DFT results

Within HSE, Ga2Ge2O7(010) (space group P2_1/c) (film thickness 4.9 Å) is found to have a theoretical electronic band gap of 3.82 eV.
Within HSE, Ga4NP3(11-20) (space group P3m1) (film thickness 9.2 Å) is found to have a theoretical Eg (direct) of 1.893 eV.
Within GGA-PBEsol, a neutral I vacancy (3-fold site) in α-Cs2CdI4 (space group P21/m) (28-atom cell) is found to have a total magnetization of the cell of 1 μB and a maximum site-projected spin moment of 0.283 μB.
Mg2Zn2CdO5 (space group Imm2) was studied in SevenNet-0 (machine-learned potential), where its incompressibility equals 115 GPa.
The (010) surface of RhBi2 (space group P-1) (12.8 Å film) was studied in r²SCAN, where its density of states N(E) averaged over approximately EF ± 0.2 eV equals 0.430 states/eV per atom.
A Zn substitutional on Al (site 1 of 2) in HfZrPd2Cu2Al2 (space group P-4m2) (1 out of 8) was studied in r²SCAN, where its density of states N(E) averaged over approximately EF ± 0.4 eV equals 0.421 states/eV per atom.
Within GGA-PBEsol, a Sb substitutional on Zr in lead zirconate titanate 50/50 (space group Cm) (1 out of 4) is found to have an energy of substitution of 7.10 eV.
A Mn substitutional on Pt in PtAuCu6 (space group P4/mmm) (1 out of 4) was studied in r2SCAN+rVV10, where its density of states N(E) averaged over approximately EF ± 0.4 eV equals 0.285 states/eV per atom, its spin polarization around the Fermi energy equals -14.94 %, its total magnetization of the cell equals 4.355 μB and its maximum site-projected spin moment equals 4.059 μB.
VZrCN(11-20) (space group R-3m) (film thickness 7.7 Å) was studied in vdW-DF3-opt1, where its work function equals 3.43 eV.
An Au substitutional on Se (site 1 of 2) in ε-indium(II) selenide (1 out of 16) was studied in r2SCAN+rVV10 (remark: doubtful: it includes the strain energy of another functional's geometry), where its energy of substitution equals 2.44 eV.
Within r²SCAN, Ga4AlP2As3 (space group P1) is found to have a lattice parameter a of 3.949 Å, a lattice parameter b of 5.578 Å and a lattice constant c of 10.44 Å.
Within MACE-MPA-0 (machine-learned potential), Mg2CdHgSe4 (space group Cm) is found to have a cell volume per atom of 28.9 Å³ per atom.
Within GGA-PBEsol, Sc2MoMn (space group P4mm) is found to have a theoretical electronic band gap of 0.00 eV.
Within r²SCAN, Pb substituting for Ga in Hf6RuGa2 (space group P-62m) (1 in 6) is found to have a density of states N(E) averaged over approximately EF ± 0.4 eV of 0.865 states/eV per atom.
Co6NiAgCu4 (space group Cm) was studied in HSE, where its magnetic moment per atom equals 1.10 Bohr magnetons per atom.
Within PET-OMat-S (machine-learned potential), NbPdSi (space group Pnma) is found to have a formation energy of -0.71 eV per atom.
Sc4HfCu5 (space group P4/mmm) was studied in LDA, where its theoretical electronic band gap equals 0.00 eV.
Ru3RhCo3(11-20) (space group R3m) (film thickness 5.2 Å) was studied in vdW-DF2, where its density of states N(E) averaged over approximately EF ± 0.2 eV equals 1.558 states/eV per atom, its spin polarization around the Fermi energy equals -1.64 % and its maximum site-projected spin moment equals 1.744 μB.
Within HSE, a neutral missing B atom in YPdBC (space group P4/nmm) (simulation box of 32 atoms) is found to have a density of states N(E) averaged over approximately EF ± 0.4 eV of 0.125 states/eV per atom.
NbRhNi(010) (space group Amm2) (film thickness 3.6 Å) was studied in HSE, where its theoretical electronic band gap equals 0.00 eV.
Within r2SCAN+rVV10+SOC, a neutral missing Sc atom in K2Sc2Bi2Se (space group I4/mmm) (35-site supercell, all Δμ = 0 relative to the elemental phases) (remark: doubtful: the cell, or its vacuum, may be too small for this result) is found to have an E_form of 2.19 eV.
Within SG4, chalcopyrite beryllium silicon nitride (space group I-42d) (remark: doubtful) is found to have an orientationally averaged effective hole mass (harmonic average) of 0.673 m0.
The (110) surface of YScRhPt (space group P4mm) (7.0 Å film) was studied in HSE, where its theoretical electronic band gap equals 0.00 eV.
An Ag substitutional on Hf in tetragonal strontium hafnium oxide (1 out of 6) was studied in HSE, where its theoretical maximum gap around the Fermi energy equals 3.377 eV and its theoretical energy of the lowest unoccupied state relative to the highest occupied state equals 0.000 eV. As measured, undoped SrHfO3 (cubic perovskite, Pm-3m) has a band gap of 6.1 eV.